Compound, Space group, Method, Remark, Bulk modulus K [GPa]
AsGeSe, C2/m, PET-OMAD-S+D3(BJ) (machine-learned potential), -, 38
CsKLiSb, P21/m, PET-MAD-S 1.6 (machine-learned potential), -, 14
Mn4Sn4Y3, Immm, PET-OMat-S (machine-learned potential), -, 63
AlCNSi, P3m1, GGA-PBEsol, -, 210
CdCl6InTi, P312, PET-OMat-S (machine-learned potential), -, 16
Sr2TiPd3As4, P-4m2, GGA-PBEsol, -, 97
CrSeI, Pmmn, rVV10, -, 30
Ni2Ru2W, Fmm2, r²SCAN, -, 279
Au5Ti3, P4/mmm, MACE-MPA-0 (machine-learned potential), -, 158
FeNi2, P-62m, GGA-PBEsol, -, 217
AlAs3In5PSb2, Pm, PET-OMAD-S (machine-learned potential), -, 51
Pt4Si, P4/nmm, GGA-PBEsol, -, 251
Cd2Hg4S3Se3, Cm, GGA-PBEsol, -, 56
Zr2TaSe2S3Te, Cm, rVV10, -, 35
CrIr4Ru, Amm2, MACE-MPA-0 (machine-learned potential), -, 359
Cr2Co3Ni3, Fmmm, MEAM (force field), -, 208
Ca4GaP, P4/mmm, HSE12, -, 36
BaTaRhO6, P312, GGA-PBEsol, -, 95
HfNi6Zn, P-6m2, HSE, doubtful, 165
TaMn2Si, Fm-3m, SevenNet-0 (machine-learned potential), -, 227
Cl6InK4Tl, C2/m, HSE, -, 18
AlGaO2Sc6, Fmmm, HSE, -, 99
PbSnTe8Zn4, Amm2, PET-OMAD-S (machine-learned potential), -, 34
Ga2Mn2Sn, P-3m1, PET-OMat-S (machine-learned potential), -, 86
AsIn4P2Sb, P3m1, GGA-PBEsol, -, 56
MoSi8Ta5, Amm2, MACE-MPA-0 (machine-learned potential), -, 202
Ag3CuHf2P4, Cm, PET-OMat-S (machine-learned potential), -, 99
CoGaMn, I4mm, PET-OMat-S (machine-learned potential), -, 132
Ga3MgPt, I4mm, MACE-MPA-0 (machine-learned potential), -, 73
Pb3Se2Sn3Te4, C2/m, GGA-PBEsol, -, 47
As4Ga3In, Pm-3m, MACE-MPA-0 (machine-learned potential), -, 69
BaSr2Te3, C2/c, r²SCAN, -, 33